First-principles data

DFT (PBEsol) gives a (0 1 0) slab of ordered Ge₀.₅Si₀.₅O₂ (Cmmm, orthorhombic) (d_slab = 9.2 Å) an average nearest-neighbor distance of 1.800 angstrom, a distance between the top and bottom atomic planes of the slab of 8.426 angstrom and a minimum atomic pair distance r_min of 1.703 angstrom. DFT (PBE) gives a (3 1 1) slab of fcc Ru (d_slab = 4.6 Å) an average nearest-neighbor distance of 2.549 angstrom, a distance between the top and bottom atomic planes of the slab of 2.956 angstrom and a minimum atomic pair distance r_min of 2.549 angstrom. DFT (PBEsol) gives the (100) surface of monoclinic GaAlO3 (C2/m) (17.5 Å film) an average nearest-neighbor distance of 1.845 angstrom, a distance between the top and bottom atomic planes of the slab of 15.68 angstrom and a minimum atomic pair distance r_min of 1.810 angstrom. DFT (PBE) predicts that a two-dimensional (2D) nanosheet of ordered GeTe₀.₅Se₀.₅ has an average nearest-neighbor distance of 2.612 angstrom, a thickness between the outermost atoms of 3.135 angstrom, a unit cell dimension a of 5.982 angstrom, a b lattice parameter of 6.011 angstrom, a mean nearest-neighbour (NN) distance of selenium for a coordination number of 3 of 2.605 angstrom and a mean nearest-neighbour (NN) distance of tellurium for a coordination number of 3 of 2.864 angstrom. DFT (PBE) gives the (110) surface of MgSnS2 (P4/mmm) (5.6 Å film) an average nearest-neighbor distance of 2.554 angstrom, a distance between the top and bottom atomic planes of the slab of 3.080 angstrom and a minimum atomic pair distance r_min of 2.423 angstrom. DFT (PBE) gives the (100) surface of alpha-CdSO4 (Pmn21) (9.9 Å film) an average nearest-neighbor distance of 1.622 angstrom, a distance between the top and bottom atomic planes of the slab of 8.919 angstrom and a minimum atomic pair distance r_min of 1.484 angstrom. DFT (PBE) gives the (110) surface of ZnO (F-43m) (4.9 Å film) an average nearest-neighbor distance of 1.907 angstrom, a distance between the top and bottom atomic planes of the slab of 3.263 angstrom and a minimum atomic pair distance r_min of 1.869 angstrom. DFT (PBEsol) predicts that a (1 0 0) slab of Al1 Br4 Li1 (Cmmm, orthorhombic) (d_slab = 12.6 Å) has an average nearest-neighbor distance of 2.459 angstrom, a distance between the top and bottom atomic planes of the slab of 11.69 angstrom and a minimum atomic pair distance r_min of 2.358 angstrom.